clean (111) surface of copper, reaction CoCp(CO)2 → Co(C5H5)(CO)* + CO* (CoCp(CO)2 = dicarbonyl(cyclopentadienyl)cobalt) at a full inhibitor layer of acetylacetone (enol) (bound by Hacac → C5H7O2* + ½ H2; 2.7 per nm²), less one molecule per cell,, 1.48 nm² cell by optB88-vdW//r2SCAN+rVV10 (remark: not checked against measurements; an unconfirmed saddle; the inhibitors move aside, over an unknown barrier) => transition-state energy (relative to the separated reactants) -0.75 eV, activation barrier (from the adsorbed state) 0.28 eV, shift of the transition-state energy by the inhibitor (inhibited less uninhibited surface, each at its best site) -0.11 eV
a-SiO2 slab with 4.1 surface OH per nm², reaction Ru(tmm)(CO)3 → Ru(tmm)(CO)2* + CO (Ru(tmm)(CO)3 = tricarbonyl(trimethylenemethane)ruthenium) at a full inhibitor layer of phenol (bound by phenol + OH* → C6H5O* + H2O; 4.1 per nm²), less one molecule per cell,, 1.45 nm² cell by HSE06-D3(BJ)//r2SCAN+rVV10 (remark: not checked against measurements; from a constrained structure, not a true saddle; one patch of a glass that a learned potential made; the constraint may raise the top; the slab has a lower form) => transition-state energy (relative to the separated reactants) 2.24 eV, activation barrier (from the adsorbed state) 2.91 eV, shift of the transition-state energy by the inhibitor (inhibited less uninhibited surface, each at its best site) 1.30 eV
(0001) facet of hexagonal La2O3 bearing 10.0 hydroxyl (OH) groups per square nanometer, reaction [C4H9S]* + Ru(EtCp)2 → EtCp* + [C4H9S]Ru(EtCp) (Ru(EtCp)2 = bis(ethylcyclopentadienyl)ruthenium) at a full inhibitor layer of butanethiol (bound by BuSH + OH* → C4H9S* + H2O; 5.8 per nm²), less one molecule per cell,, 1.20 nm² cell by r2SCAN+rVV10 (remark: not checked against measurements; from a constrained structure, not a true saddle; other bonds change too; the slab has a lower form; the surface has many forms, and lower ones may exist) => transition-state energy (relative to the separated reactants) 5.57 eV, activation barrier (from the adsorbed state) 6.37 eV
bare W(110), reaction C4H9S* + H2 → BuSH + H* at a full inhibitor layer of butanethiol (bound by BuSH → C4H9S* + ½ H2; 6.1 per nm²), 1.48 nm² cell by optB88-vdW//r2SCAN+rVV10 (remark: r2SCAN+rVV10 missed its lab check on layers' densities and losses; a higher saddle may lie on the way; a lower path may exist) => transition-state energy (relative to the separated reactants) 0.87 eV, largest barrier from a minimum on the path itself 1.66 eV
a-Al2O3 slab with 7.2 surface OH per nm², reaction O-H* + MoO2(acac)2 → O-MoO2(acac)* + Hacac (MoO2(acac)2 = bis(acetylacetonato)dioxomolybdenum) at a full inhibitor layer of acetic acid (bound by AcOH + OH* → C2H3O2* + H2O; 5.4 per nm²), less one molecule per cell,, 1.11 nm² cell by r2SCAN+rVV10 (remark: not checked against measurements; one patch of a glass that a learned potential made; the inhibitors move aside, over an unknown barrier; the reference layer relaxed to a lower form; the slab has a lower form) => transition-state energy (relative to the separated reactants) 1.31 eV, activation barrier (from the adsorbed state) 2.51 eV, reaction energy (from the separated reactants to the adsorbed products) 1.11 eV, reaction energy (from the separated reactants to the separated products) -0.07 eV
pristine (100) surface of TiN, reaction RuCpEt(CO)2 → Ru(C5H5)Et(CO)* + CO* (RuCpEt(CO)2 = dicarbonyl(cyclopentadienyl)(ethyl)ruthenium) at a full inhibitor layer of acetylacetone (enol) (bound by Hacac → C5H7O2* + ½ H2; 3.4 per nm²), less one molecule per cell,, 1.78 nm² cell by r2SCAN+rVV10 (remark: not checked against measurements; an unconfirmed saddle) => transition-state energy (relative to the separated reactants) 1.47 eV, shift of the transition-state energy by the inhibitor (inhibited less uninhibited surface, each at its best site) 2.09 eV
a-MoO3 surface (4.1 OH nm⁻²) representing the native oxide of molybdenum, reaction Ru(EtCp)2 → C14H17Ru* + H* (by C-H scission; Ru(EtCp)2 = bis(ethylcyclopentadienyl)ruthenium) at a full inhibitor layer of acetic acid (bound by AcOH + OH* → C2H3O2* + H2O; 4.1 per nm²), 1.46 nm² cell by r2SCAN+rVV10 (remark: not checked against measurements; a structure isn't fully relaxed; one patch of a glass that a learned potential made; other bonds change too; the reference layer relaxed to a lower form) => transition-state energy (relative to the separated reactants) -0.12 eV, shift of the transition-state energy by the inhibitor (inhibited less uninhibited surface, each at its best site) -0.17 eV, reaction energy (from the separated reactants to the adsorbed products) -0.48 eV
bare Ru(0001), reaction Ru(tmm)(CO)3 → Ru(tmm)(CO)2* + CO* (Ru(tmm)(CO)3 = tricarbonyl(trimethylenemethane)ruthenium) at a full inhibitor layer of 1-octanethiol (bound by OctSH → C8H17S* + ½ H2; 5.7 per nm²), 1.57 nm² cell by r2SCAN+rVV10 (remark: not checked against measurements; a higher saddle may lie on the way; an unconfirmed saddle; the inhibitors move aside, over an unknown barrier) => transition-state energy (relative to the separated reactants) 2.05 eV, activation barrier (from the adsorbed state) 2.37 eV, shift of the transition-state energy by the inhibitor (inhibited less uninhibited surface, each at its best site) 5.99 eV
bare cubic TaN(100), distorted, reaction Ru(acac)3 → C15H20O6Ru* + H* (by C-H scission, on the surface's metal atoms; Ru(acac)3 = tris(acetylacetonato)ruthenium), 1.54 nm² cell by r2SCAN+rVV10 (remark: this method missed its lab check on barriers; a structure isn't fully relaxed; crowded by its periodic images; the ideal slab's distortion is peculiar to this cell) => transition-state energy (relative to the separated reactants) -6.19 eV
amorphous HfO2 with 6.7 OH per nm², reaction O-H* + Hf(NMe2)4 → O-Hf(NMe2)3* + HNMe2 (Hf(NMe2)4 = tetrakis(dimethylamido)hafnium) at a full inhibitor layer of benzotriazole (bound by benzotriazole + OH* → C6H4N3* + H2O; 4.2 per nm²), 1.19 nm² cell by r2SCAN+rVV10 (remark: not checked against measurements; a higher saddle may lie on the way; a surface atom is drawn up, over an unknown barrier; an unconfirmed saddle; one patch of a glass that a learned potential made) => transition-state energy (relative to the separated reactants) 2.52 eV, activation barrier (from the adsorbed state) 3.38 eV, shift of the transition-state energy by the inhibitor (inhibited less uninhibited surface, each at its best site) 4.58 eV
pristine (110) surface of NiAl, reaction Ru(EtCp)2 → C14H17Ru* + H* (by C-H scission; Ru(EtCp)2 = bis(ethylcyclopentadienyl)ruthenium) at a full inhibitor layer of aniline (bound by aniline → C6H6N* + ½ H2; 4.3 per nm²), less one molecule per cell,, 0.92 nm² cell by rev-vdW-DF2//r2SCAN+rVV10 (remark: not checked against measurements) => transition-state energy (relative to the separated reactants) 1.25 eV, shift of the transition-state energy by the inhibitor (inhibited less uninhibited surface, each at its best site) 1.22 eV, reaction energy (from the separated reactants to the adsorbed products) 0.00 eV
clean CoSi2(111) whose top three atomic planes are Si, Co and Si, in that order, reaction Hf(NMe2)4 → Hf(NMe2)3* + NMe2* (Hf(NMe2)4 = tetrakis(dimethylamido)hafnium) at a full inhibitor layer of butanethiol (bound by BuSH → C4H9S* + H*; 3.6 per nm²), 1.10 nm² cell by r2SCAN+rVV10 (remark: not checked against measurements; a surface atom is drawn up, over an unknown barrier; from a constrained structure, not a true saddle) => transition-state energy (relative to the separated reactants) 4.35 eV, activation barrier (from the adsorbed state) 5.20 eV, shift of the transition-state energy by the inhibitor (inhibited less uninhibited surface, each at its best site) 7.66 eV
wz-CoO(0001) with 5.7 bridging OH nm⁻², as a model of the native oxide on cobalt, reaction [C6H6N]* + Ru(tmm)(CO)3 → [C6H6N]Ru(tmm)(CO)2* + CO (Ru(tmm)(CO)3 = tricarbonyl(trimethylenemethane)ruthenium) at a full inhibitor layer of aniline (bound by aniline + OH* → C6H6N* + H2O; 3.6 per nm²), 1.40 nm² cell by optB88-vdW//r2SCAN+rVV10 (remark: not checked against measurements; from a constrained structure, not a true saddle; this method nearly closes the oxide's gap) => transition-state energy (relative to the separated reactants) 3.30 eV, activation barrier (from the adsorbed state) 4.12 eV
pristine (110) surface of RuO2, reaction HfCl4 → HfCl3* + Cl* at a full inhibitor layer of aniline (bound by aniline → C6H6N* + H*; 1.7 per nm²), 1.18 nm² cell by r2SCAN+rVV10 (remark: not checked against measurements; an unconfirmed saddle; r2SCAN+rVV10's magnetism here may be an artefact; the inhibitors move aside, over an unknown barrier) => transition-state energy (relative to the separated reactants) -2.68 eV, activation barrier (from the adsorbed state) 0.36 eV, shift of the transition-state energy by the inhibitor (inhibited less uninhibited surface, each at its best site) 0.48 eV
hydroxylated (0001) face of hexagonal wurtzite ZnO with OH in bridging positions at 5.6 groups per nm², reaction MoF6 → MoF5* + F*, 1.08 nm² cell by rev-vdW-DF2//r2SCAN+rVV10 (remark: r2SCAN+rVV10 missed its lab check on barriers; other bonds change too; the polar slab has an unscreened field) => transition-state energy (relative to the separated reactants) -2.62 eV